Calculated properties

formula  space group  method  result
AgGaO(SeO4)  No. 15  DFT-r2SCAN  electrons per atom (filled shells, Ag 4d) 9.9; band centre from the valence band top (filled shells, Ag 4d) -1.26 eV; electrons per atom (filled shells, Ga 4s) 0.5; band centre from the valence band top (filled shells, Ga 4s) -7.03 eV; electrons per atom (filled shells, Ga 4p) 0.8; band centre from the valence band top (filled shells, Ga 4p) -5.43 eV
TlHgVO5  No. 15  DFT-r2SCAN  electrons per atom (filled shells, V 3d) 3.0; band centre from the valence band top (filled shells, V 3d) -3.35 eV; electrons per atom (filled shells, O 2p) 4.9; band centre from the valence band top (filled shells, O 2p) -2.31 eV
CsScP2Se4S3  No. 5  r²SCAN+rVV10  electrons per atom (filled shells, Cs 5p) 6.0; band centre from the valence band top (filled shells, Cs 5p) -7.49 eV; electrons per atom (filled shells, Sc 3d) 1.6; band centre from the valence band top (filled shells, Sc 3d) -2.07 eV; electrons per atom (filled shells, P 3p) 2.9; electrons per atom (filled shells, Se 4p) 4.5
BaSr2WO6  No. 14  DFT-r2SCAN  electrons per atom (filled shells, Ba 5p) 5.8; band centre from the valence band top (filled shells, Ba 5p) -10.68 eV; electrons per atom (filled shells, W 5d) 3.0; band centre from the valence band top (filled shells, W 5d) -3.82 eV; electrons per atom (filled shells, O 2p) 5.1; band centre from the valence band top (filled shells, O 2p) -1.80 eV
AgGa3  No. 221  DFT-r2SCAN  electrons per atom (filled shells, Ag 4d) 9.7; band centre from the Fermi level (filled shells, Ag 4d) -5.25 eV; electrons per atom (filled shells, Ga 4s) 1.3; band centre from the Fermi level (filled shells, Ga 4s) -5.45 eV; electrons per atom (filled shells, Ga 4p) 1.9; band centre from the Fermi level (filled shells, Ga 4p) -4.26 eV
Cu2ZnSnSeS3  No. 1  DFT-r2SCAN  electrons per atom (filled shells, Sn 5p) 2.0; electrons per atom (filled shells, Se 4p) 4.8; band centre from the valence band top (filled shells, Se 4p) -3.64 eV; electrons per atom (filled shells, S 3p) 4.9; band centre from the valence band top (filled shells, S 3p) -4.20 eV
Ca8Si11  Imm2  DFT-r2SCAN  electrons per atom (filled shells, Si 3p) 3.4; band centre from the Fermi level (filled shells, Si 3p) -3.18 eV
Y2Ni16Al  No. 160  DFT-r2SCAN  electrons per atom (filled shells, Y 4d) 2.2; band centre from the Fermi level (filled shells, Y 4d) -2.86 eV; electrons per atom (filled shells, Ni 3d) 8.8; band centre from the Fermi level (filled shells, Ni 3d) -2.08 eV; electrons per atom (filled shells, Al 3p) 2.5; band centre from the Fermi level (filled shells, Al 3p) -4.48 eV
BaSrRhAs  Amm2  r²SCAN+rVV10  electrons per atom (filled shells, As 4p) 4.5; band centre from the Fermi level (filled shells, As 4p) -2.88 eV
CeEuOS2  No. 129  DFT-r2SCAN  electrons per atom (filled shells, Ce 5d) 1.4; band centre from the Fermi level (filled shells, Ce 5d) -4.13 eV; electrons per atom (filled shells, Ce 4f) 1.0; band centre from the Fermi level (filled shells, Ce 4f) -1.43 eV; electrons per atom (filled shells, Eu 5d) 1.3; band centre from the Fermi level (filled shells, Eu 5d) -2.94 eV
Ba3Si4  No. 71  DFT-r2SCAN  electrons per atom (filled shells, Ba 5p) 6.0; band centre from the Fermi level (filled shells, Ba 5p) -14.04 eV; electrons per atom (filled shells, Si 3p) 3.4; band centre from the Fermi level (filled shells, Si 3p) -3.07 eV
CsCoIO6  No. 149  DFT-r2SCAN  electrons per atom (filled shells, Cs 5p) 6.0; band centre from the valence band top (filled shells, Cs 5p) -6.14 eV; electrons per atom (filled shells, Co 3d) 7.0; band centre from the valence band top (filled shells, Co 3d) -2.57 eV; electrons per atom (filled shells, I 5p) 1.5; band centre from the valence band top (filled shells, I 5p) -6.49 eV